GaInO₄Zn (P2/m, #10), vacancy–Al complex (V_Zn–Al_Ga), Ga and Zn ordered in rows, charge -2, atom: Al with 5 O at 1.76 to 2.10 Å, part of the defect by r2SCAN ΔSCF (remark: such values missed their lab check, which had only other elements) -> Al 2p XPS chemical shift vs. Al on the Ga site (q = 0) -0.82 eV, Al 2p initial-state CLS vs. Al_Ga (q = 0) -0.84 eV, final-state relaxation contribution to the Al 2p BE shift (reference: Al on the Ga sublattice at charge 0) 0.02 eV
α-Al2O3 (R-3c), Hg on Al's site, charge -1, atom: Al with 6 O at 1.91 to 1.92 Å, 3.0 Å from the defect by PBEsol ΔSCF on r2SCAN geometries (remark: such values missed their lab check, which had only other elements) -> Al 2p core-level shift relative to the perfect crystal -0.70 eV
wurtzite AlN (P6₃mc, #186), As substituting for Al, charge 0, atom: Al with 5 N at 1.93 to 2.06 Å, 4.7 Å from the defect by PBEsol ΔSCF on r2SCAN geometries (remark: such values missed their lab check, which had only other elements) -> Al 2p core-level shift relative to the perfect crystal -0.28 eV
Al₂O₃ on GaAs(001) with As termination, Al atom (bonded to 5 O at 1.86 to 1.94 Å and 1 As at 2.79 Å; 1.8 Å into the amorphous Al2O3 from the interface) in a stack by PBEsol ΔSCF on HSE06 geometries (remark: atoms' shifts narrowly missed their lab check; one small model of the interface; the frozen core made Al's shifts 12% off in test molecules) -> ΔBE(Al 2p) vs. the amorphous Al₂O₃ interior mean -0.77 eV, initial-state contribution to the Al 2p core-level shift relative to the mean line inside the amorphous Al₂O₃ -0.23 eV, final-state contribution to the Al 2p core-level shift relative to the mean line inside the amorphous Al₂O₃ -0.54 eV
amorphous Al2O3 on monolayer WSe2, Al atom (bonded to 4 O at 1.69 to 1.87 Å; 2.0 Å into the amorphous Al2O3 from the interface) in a stack by HSE06 ΔSCF on HSE06+D3(BJ) geometries (remark: atoms' shifts narrowly missed their lab check; one small model of the interface; the frozen core made Al's shifts 12% off in test molecules) -> ΔBE(Al 2p) vs. the amorphous Al₂O₃ interior mean -1.23 eV
Al₂O₃ on In₀.₅Ga₀.₅As(001) with As termination, Al atom (bonded to 5 O at 1.74 to 2.19 Å; 3.9 Å into the amorphous Al2O3 from the interface) in a stack by r2SCAN ΔSCF on HSE06 geometries (remark: atoms' shifts narrowly missed their lab check; one small model of the interface; the alloy is an ordered stand-in; the frozen core made Al's shifts 12% off in test molecules) -> ΔBE(Al 2p) vs. the amorphous Al₂O₃ interior mean 0.40 eV
Al₂O₃/Al₀.₂₅Ga₀.₇₅N(0001), Al atom (bonded to 4 O at 1.73 to 1.80 Å; 4.6 Å into the amorphous Al2O3 from the interface at the Ga face (0001) of Al0.25Ga0.75N) in a stack by r2SCAN ΔSCF on HSE06 geometries (remark: atoms' shifts narrowly missed their lab check; one small model of the interface; the glass has partly ordered; the frozen core made Al's shifts 12% off in test molecules; includes this model's interface dipole) -> Al 2p core-level shift with respect to the mean binding energy in the Al₀.₂₅Ga₀.₇₅N interior 1.24 eV
amorphous Al2O3 on amorphous In3GaZn2O8, Al atom (bonded to 4 O at 1.72 to 1.84 Å; 2.1 Å from the defect's centre; 1.9 Å into the amorphous Al2O3 from the interface) at an O vacancy (charge 0; 0.1 Å into the amorphous In3GaZn2O8 from the interface) in a stack by HSE06 ΔSCF (remark: atoms' shifts narrowly missed their lab check; one small model of the interface; not converged with the cell's size; the frozen core made Al's shifts 12% off in test molecules) -> Al 2p binding energy shift with respect to the same atom without the defect 0.49 eV
W(110)/a-Al₂O₃/W(110), Al atom (bonded to 4 O at 1.76 to 1.79 Å; 5.3 Å into the amorphous Al2O3 from the electrode's outer plane) in a stack by LAK ΔSCF on r2SCAN geometries (remark: atoms' shifts narrowly missed their lab check; one small model of the interface; the stack has a lower, rebuilt form; the shift's zero is unsure by a few tenths of an eV; the frozen core made Al's shifts 12% off in test molecules) -> Al 2p peak shift toward higher binding energy from the average position in a-Al₂O₃ at 3 to 5.5 Å from the metal surface -0.04 eV
HfO₄Zr (Pc, #7), C–Al complex (C_O–Al_Zr), polar orthorhombic phase, Hf and Zr in alternate (001) planes, charge +3, on the O site with 2 Zr at 2.04 to 2.16 Å and 1 Hf at 2.13 Å, atom: Al with 5 O at 1.80 to 2.33 Å, 1 C at 1.96 Å, 1 Hf at 2.89 Å and 1 Zr at 2.89 Å, part of the defect by HSE06 ΔSCF on r2SCAN geometries (remark: such values missed their lab check, which had only other elements) -> Al 2p XPS chemical shift vs. Al on the Hf site (q = -1) -0.33 eV
Al2O3 on Ga-terminated GaSb(001), Al atom (bonded to 4 O at 1.72 to 1.81 Å; 5.8 Å into the amorphous Al2O3 from the interface) in a stack by HSE06 ΔSCF (remark: atoms' shifts narrowly missed their lab check; one small model of the interface; the frozen core made Al's shifts 12% off in test molecules) -> ΔBE(Al 2p) vs. the amorphous Al₂O₃ interior mean -0.07 eV
rutile SnO2 (P42/mnm), Al on Sn's site next to F on O's site, charge 0, atom: Al with 5 O at 1.83 to 1.93 Å and 1 F at 2.25 Å, part of the defect by r2SCAN ΔSCF (remark: such values missed their lab check, which had only other elements) -> Al 2p XPS chemical shift vs. Al on the Sn site (q = -1) 0.47 eV, Al 2p initial-state CLS vs. Al_Sn (q = -1) 0.42 eV, final-state relaxation contribution to the Al 2p BE shift (reference: Al on the Sn sublattice at charge -1) 0.05 eV
Al₂O₃/GaN(0001), Al atom (bonded to 4 O at 1.86 to 2.05 Å; 1.7 Å from the defect's centre; 4.1 Å into the amorphous Al2O3 from the interface at the Ga face (0001) of GaN) at an O vacancy (charge 0; 3.6 Å into the amorphous Al2O3 from the interface at the Ga face (0001) of GaN) in a stack by HSE06 ΔSCF (remark: atoms' shifts narrowly missed their lab check; one small model of the interface; the glass has partly ordered; the frozen core made Al's shifts 12% off in test molecules) -> Al 2p binding energy shift with respect to the same atom without the defect -0.97 eV
non-crystalline HfO₂ layer over a non-crystalline Al₂O₃ underlayer, Al atom (bonded to 4 O at 1.75 to 1.80 Å; 1.6 Å from the defect's centre; 0.9 Å into the amorphous Al2O3 from the interface) at an O vacancy (charge +2; 1.0 Å into the amorphous Al2O3 from the interface) in a stack by r2SCAN ΔSCF on HSE06 geometries (remark: atoms' shifts narrowly missed their lab check; one small model of the interface; includes a wider rearrangement of the stack; the frozen core made Al's shifts 12% off in test molecules) -> Al 2p binding energy shift with respect to the same atom without the defect 0.71 eV
amorphous Al2O3 on amorphous InGaZn4O7, Al atom (bonded to 4 O at 1.74 to 1.96 Å; 1.7 Å from the defect's centre; 3.4 Å into the amorphous Al2O3 from the interface) at an O vacancy (charge 0; 5.1 Å into the amorphous Al2O3 from the interface) in a stack by PBEsol ΔSCF on HSE06 geometries (remark: atoms' shifts narrowly missed their lab check; one small model of the interface; the frozen core made Al's shifts 12% off in test molecules) -> Al 2p binding energy shift relative to the average inside the defect-free amorphous Al₂O₃ -0.91 eV, Al 2p initial-state shift with respect to the average binding energy in the interior of the amorphous Al₂O₃ without the defect -0.28 eV, screening contribution to the Al 2p binding-energy shift with respect to the average inside the a-Al₂O₃ without the defect -0.63 eV
non-crystalline Al₂O₃ layer over a non-crystalline SiO₂ underlayer, Al atom (bonded to 4 O at 1.74 to 1.82 Å; 2.5 Å from the defect's centre; 0.1 Å into the amorphous Al2O3 from the interface) at interstitial H (charge +1; 1.9 Å into the amorphous SiO2 from the interface) in a stack by PBEsol ΔSCF on HSE06 geometries (remark: atoms' shifts narrowly missed their lab check; one small model of the interface; the frozen core made Al's shifts 12% off in test molecules) -> Al 2p binding energy shift relative to the average inside the defect-free amorphous Al₂O₃ 1.70 eV, Al 2p initial-state shift with respect to the average binding energy in the interior of the amorphous Al₂O₃ without the defect 1.48 eV, screening contribution to the Al 2p binding-energy shift with respect to the average inside the a-Al₂O₃ without the defect 0.22 eV
Al₂O₃/Si(001), Al atom (bonded to 5 O at 1.79 to 1.98 Å; 7.0 Å into the amorphous Al2O3 from the interface) in a stack by r2SCAN ΔSCF on HSE06 geometries (remark: atoms' shifts narrowly missed their lab check; one small model of the interface; the frozen core made Al's shifts 12% off in test molecules) -> ΔBE(Al 2p) vs. the amorphous Al₂O₃ interior mean 0.41 eV
amorphous-Al₂O₃/SnO(001) stack, Al atom (bonded to 5 O at 1.81 to 2.12 Å; 3.0 Å into the amorphous Al2O3 from the interface) in a stack by r2SCAN ΔSCF on HSE06+D3(BJ) geometries (remark: atoms' shifts narrowly missed their lab check; one small model of the interface; the frozen core made Al's shifts 12% off in test molecules) -> ΔBE(Al 2p) vs. the amorphous Al₂O₃ interior mean -0.03 eV
diamond cubic Si (Fd-3m), Al on Si's site next to interstitial Na, charge 0, atom: Al with 4 Si at 2.36 to 2.51 Å and 1 Na at 2.53 Å, part of the defect by HSE06 ΔSCF on r2SCAN geometries (remark: such values missed their lab check, which had only other elements; one k-point can split like atoms by about 0.3 eV) -> Al 2p XPS chemical shift vs. Al on the Si site (q = -1) 0.64 eV
TiN(001)/a-Al₂O₃/TiN(001) stack, Al atom (bonded to 5 O at 1.94 to 2.08 Å and 1 N at 2.04 Å; 2.3 Å into the amorphous Al2O3 from the electrode's outer plane) in a stack by LAK ΔSCF on r2SCAN geometries (remark: atoms' shifts narrowly missed their lab check; one small model of the interface; the stack has a lower, rebuilt form; the shift's zero is unsure by a few tenths of an eV; the frozen core made Al's shifts 12% off in test molecules) -> Al 2p peak shift toward higher binding energy from the average position in a-Al₂O₃ at 3 to 5.5 Å from the metal surface 0.06 eV
Al₂O₃ on InAs(001) with In termination, Al atom (bonded to 4 O at 1.69 to 1.85 Å; 1.8 Å into the amorphous Al2O3 from the interface) in a stack by r2SCAN ΔSCF on HSE06 geometries (remark: atoms' shifts narrowly missed their lab check; one small model of the interface; the frozen core made Al's shifts 12% off in test molecules) -> ΔBE(Al 2p) vs. the amorphous Al₂O₃ interior mean -0.20 eV
non-crystalline Al₂O₃ layer over a non-crystalline InGaZnO₄ underlayer, Al atom (bonded to 3 O at 1.77 to 2.01 Å; 1.6 Å from the defect's centre; 3.7 Å into the amorphous Al2O3 from the interface) at an O vacancy (charge 0; 5.1 Å into the amorphous Al2O3 from the interface) in a stack by HSE06 ΔSCF (remark: atoms' shifts narrowly missed their lab check; one small model of the interface; the frozen core made Al's shifts 12% off in test molecules) -> Al 2p binding energy shift with respect to the same atom without the defect -0.96 eV
Al₂SiO₅/GaN(0001), Al atom (bonded to 5 O at 1.72 to 2.01 Å; 4.8 Å into the amorphous Al2SiO5 from the interface at the Ga face (0001) of GaN) in a stack by HSE06 ΔSCF (remark: atoms' shifts narrowly missed their lab check; one small model of the interface; the frozen core made Al's shifts 12% off in test molecules) -> ΔBE(Al 2p) vs. the amorphous Al₂SiO₅ interior mean 0.06 eV
amorphous Al2O3 on amorphous InGa3Zn2O8, Al atom (bonded to 4 O at 1.74 to 1.81 Å; 1.4 Å into the amorphous Al2O3 from the interface) in a stack by PBEsol ΔSCF on HSE06 geometries (remark: atoms' shifts narrowly missed their lab check; one small model of the interface; the frozen core made Al's shifts 12% off in test molecules) -> ΔBE(Al 2p) vs. the amorphous Al₂O₃ interior mean -0.13 eV, initial-state contribution to the Al 2p core-level shift relative to the mean line inside the amorphous Al₂O₃ -0.09 eV, final-state contribution to the Al 2p core-level shift relative to the mean line inside the amorphous Al₂O₃ -0.04 eV
diamond (C), O–Al complex (O_C–Al_C), charge -1, atom: Al with 1 O at 1.67 Å and 4 C at 1.79 to 2.23 Å, part of the defect by r2SCAN ΔSCF (remark: such values missed their lab check, which had only other elements) -> Al 2p XPS chemical shift vs. Al on the C site (q = -1) 1.09 eV, Al 2p initial-state CLS vs. Al_C (q = -1) 1.04 eV, final-state relaxation contribution to the Al 2p BE shift (reference: Al on the C sublattice at charge -1) 0.05 eV
zinc-blende AlAs (F-43m), vacancy of Al next to a vacancy of As, charge -2, atom: Al with 3 As at 2.48 to 2.50 Å, 2.2 Å from the defect by HSE06 ΔSCF on r2SCAN geometries (remark: such values missed their lab check, which had only other elements) -> Al 2p core-level shift relative to the perfect crystal -0.28 eV
Al₂O₃ on InP(001) with In termination, Al atom (bonded to 5 O at 1.73 to 1.92 Å; 3.5 Å into the amorphous Al2O3 from the interface) in a stack by PBEsol ΔSCF on HSE06 geometries (remark: atoms' shifts narrowly missed their lab check; one small model of the interface; the frozen core made Al's shifts 12% off in test molecules) -> ΔBE(Al 2p) vs. the amorphous Al₂O₃ interior mean -0.46 eV, initial-state contribution to the Al 2p core-level shift relative to the mean line inside the amorphous Al₂O₃ -0.42 eV, final-state contribution to the Al 2p core-level shift relative to the mean line inside the amorphous Al₂O₃ -0.04 eV